DFT results

harmonic transition-state theory on RPBE//rev-vdW-DF2 predicts that the reaction H2* → 2 H* on Ru(0001) precovered with 2.5 MeCp per nm² (1.59 nm² cell) has a base-10 logarithm of the per-site reverse rate constant in s⁻¹ at 300 °C and unit coverages of 6.5 and a log10(reaction probability per collision from the gas) at 300 °C, site blocking by the layer ignored of -1.7.

harmonic transition-state theory on optB88-vdW//rev-vdW-DF2 gives the decomposition of *HCOOH to *HCO and *OH on CH2CHCH2-modified Rh(211) (CH2CHCH2 coverage 2.8 nm⁻²) (1.07 nm² cell) (remark: the same calculation in rev-vdW-DF2 missed its lab check on clean surfaces' barriers; an adsorbed state may be short-lived; the layer rearranges into a higher form than its reference, and a lower one may exist) a base-10 logarithm of the per-site reverse rate constant in s⁻¹ at 300 °C and unit coverages of 5.0.

harmonic transition-state theory on optB88-vdW//rev-vdW-DF2 predicts that the reaction IrCp(CO)2* + O* → Ir(CO)2* + cyclo[CH(O)CHCHCHCH]* on Ir(100) (remark: the same calculation in rev-vdW-DF2 missed its lab check on barriers; a much lower path may exist) has a base-10 logarithm of the per-site reverse rate constant in s⁻¹ at 300 °C and unit coverages of 1.8.

harmonic transition-state theory on r2SCAN+rVV10//rev-vdW-DF2 gives the reaction H2* → 2 H* on Mo(110) precovered with 12.5 CO per nm² (1.12 nm² cell) (remark: the same calculation in rev-vdW-DF2 missed its lab check on clean surfaces' barriers; getting through the layer probably has a higher barrier) a base-10 logarithm of the per-site reverse rate constant in s⁻¹ at 300 °C and unit coverages of -5.6.

harmonic transition-state theory on rev-vdW-DF2 gives the reaction of adsorbed TaNI4 with adsorbed H to form adsorbed TaNI3 and HI on the N-terminated (10-11) surface of ε-TaN (remark: this method missed its lab check on barriers; the path's real top is probably higher; only an estimate, as no saddle converged) a base-10 logarithm of the per-site reverse rate constant in s⁻¹ at 300 °C and unit coverages of 1.0.

harmonic transition-state theory on RPBE//rev-vdW-DF2 predicts that the elementary step CH3CH(CH3)CH3* → CH3C(CH3)CH3* + H* at the Al/Ru-terminated (110) surface of RuAl has a base-10 logarithm of the per-site reverse rate constant in s⁻¹ at 300 °C and unit coverages of 8.8 and a log10 of the reactive sticking coefficient at 300 °C of -14.2.

harmonic transition-state theory on RPBE//rev-vdW-DF2 predicts that dissociation of adsorbed OH into adsorbed H and O on Si-terminated Mo3Si(110) precovered with 17.7 Si per nm² (1.35 nm² cell) (remark: the surface itself rearranges; the layer rearranges into a lower form than its reference; the search may have missed a lower arrangement of the layer; the barrier may be too low, as DFT didn't follow the whole path) has a base-10 logarithm of the per-site reverse rate constant in s⁻¹ at 300 °C and unit coverages of 0.5.

harmonic transition-state theory on optB88-vdW//rev-vdW-DF2 predicts that SiH2Cl2* dissociation to SiH2Cl* + Cl* over I-precovered (5.9 nm⁻²), Si-terminated C54-TiSi2(111) (1.36 nm² cell) (remark: the same calculation in rev-vdW-DF2 missed its lab check on clean surfaces' barriers; the surface itself rearranges; the layer has a lower arrangement that the search missed; counts from the reactant's rearranged layer; the saddle is mainly another motion than the bond's breaking) has a base-10 logarithm of the per-site reverse rate constant in s⁻¹ at 300 °C and unit coverages of 1.8.